Simulation summary

Task: estimate the DFT-r2SCAN result for Ti3Pd2Al3 (Immm).
Answer: C11 170 GPa, C12 93.1 GPa, C13 129 GPa, C22 176 GPa, C23 114 GPa and C33 186 GPa

Task: estimate the DFT-r2SCAN result for the scandium tantalum germanide ScTaGe (P4/nmm, no. 129).
Answer: calculated band gap including spin-orbit coupling 0.00 eV